Within harmonic transition-state theory on optB88-vdW//rev-vdW-DF2, CH₂CHCH₂* → CH₂CHCH* + H* on Co(0001) (remark: the same calculation in rev-vdW-DF2 missed its lab check on barriers) is found to have a log10 k_fwd (s⁻¹) at 200 °C of 8.4, a log10 k_fwd (s⁻¹) at 300 °C of 9.2, a log10 k_fwd (s⁻¹) at 400 °C of 9.8 and a log10 of the reverse rate constant in s⁻¹ at 300 °C, per site at unit coverages of 8.9. Within harmonic transition-state theory on rev-vdW-DF2, the reaction Rh(acac)(CO)2* → Rh(CH3C(O)CHC(CH2)O)(CO)2* + H* on Rh(211) (acac: acetylacetonate) (remark: this method missed its lab check on barriers) is found to have a log10 k_fwd (s⁻¹) at 200 °C of 8.1, a log10 k_fwd (s⁻¹) at 300 °C of 8.8, a log10 k_fwd (s⁻¹) at 400 °C of 9.3, a log10 of the reverse rate constant in s⁻¹ at 300 °C, per site at unit coverages of 6.0 and a log10 γ at 300 °C, γ = reaction probability per gas-surface collision of 0.0.